r2SCAN gives the sulfur–vacancy pair (S_C–V_C) in cubic diamond (C) (in its lowest form at each charge) a (0/−) defect level above the top of the valence band of 3.02 eV, a pressure coefficient of the energy separation from the VBM up to the (0/-1) level of 10 meV/GPa and a rate of change with pressure of EC − ET for the (0/-1) level of -5 meV/GPa.